Calculated properties

According to GGA-PBEsol, a neutral Hf vacancy (site 3 of 3) in Hf6C5 [R-3m] (33-atom cell) has a density of states within about 0.4 eV of the Fermi energy of 0.335 states/eV per atom. At the GGA-PBEsol level, Sb substituting for Ge (site 5 of 6) in Ge6C [C2/m, No. 12] (1 out of 24) shows a density of states within about 0.4 eV of the Fermi energy of 0.110 states/eV per atom. At the r2SCAN+D3(BJ) level, Ta substituting for Mo (next to 4 S and 2 Se) in MoVS3Se [P1, No. 1] (1 out of 4) shows a density of states within about 0.4 eV of the Fermi energy of 0.392 states/eV per atom, a degree of spin polarisation around E_F of -25.76 %, a total magnetic moment per cell of 3.696 μB and a largest local magnetic moment (spin contribution) of 0.967 μB. According to rev-vdW-DF2, Ni substituting for Nb in 1T-niobium(IV) sulfide (1 out of 9) has a density of states within about 0.4 eV of the Fermi energy of 0.511 states/eV per atom. At the HSE level, a neutral Mg antisite on the Pd site (site 1 of 4) in Mg2Pd9Au [P4/mmm, No. 123] (24 atoms per supercell) shows a density of states within about 0.4 eV of the Fermi energy of 0.548 states/eV per atom. At the LDA level, YZrCo2 [P4/mmm] shows a density of states within about 0.4 eV of the Fermi energy of 0.927 states/eV per atom, a degree of spin polarisation around E_F of -2.83 % and a largest local magnetic moment (spin contribution) of 0.259 μB. At the GGA-PBEsol level, Zr substituting for Hf in Hf6NO [P-31c, No. 163] (x_Zr = 2.78%) shows a density of states within about 0.4 eV of the Fermi energy of 0.551 states/eV per atom. According to GGA-PBEsol, TiV5Pd3 [Fmm2, No. 42] has a density of states within about 0.4 eV of the Fermi energy of 1.449 states/eV per atom and a Ti2Pd–V2Pd mixing energy (I4/mmm endmembers as reference) of 9.129 meV/atom. At the TASK level, a neutral Ir monovacancy (next to 8 Al and 2 Pt) in Ir2PtCuAl8 [P422, No. 89] (24 atoms per supercell) shows a density of states within about 0.4 eV of the Fermi energy of 0.328 states/eV per atom. According to GGA-PBEsol, VMnFeAl [F-43m, No. 216] has a density of states within about 0.4 eV of the Fermi energy of 0.776 states/eV per atom, a degree of spin polarisation around E_F of -57.32 % and a largest local magnetic moment (spin contribution) of 0.803 μB. At the BLYP level, a neutral Si self-interstitial in ZrTiCu2Si4 [P4mm, No. 99] (32 atoms per supercell) shows a density of states within about 0.4 eV of the Fermi energy of 0.251 states/eV per atom. According to TASK, a neutral La antisite on the Al site (next to 8 Al and 1 Fe) in LaFeAl11 [P-1, No. 2] (26 atoms per supercell) has a density of states within about 0.4 eV of the Fermi energy of 0.417 states/eV per atom. At the GGA-PBEsol level, V substituting for Nb in Ti4Nb4Rh [I4/mmm] (1 in 12) shows a density of states within about 0.4 eV of the Fermi energy of 1.337 states/eV per atom. According to MS1, HfVS4 [P-3m1, No. 164] has a density of states within about 0.4 eV of the Fermi energy of 0.327 states/eV per atom, a degree of spin polarisation around E_F of 84.53 % and a largest local magnetic moment (spin contribution) of 1.383 μB. At the PBEsol+SOC level, P substituting for Se in CuTeSe [P2_13, No. 198] (x_P = 12.5%) shows a density of states within about 0.4 eV of the Fermi energy of 0.599 states/eV per atom. At the HSE level, P substituting for O (site 1 of 3) in Ga2Al3O8 [C2/m] (1 in 16) shows a density of states within about 0.4 eV of the Fermi energy of 0.098 states/eV per atom.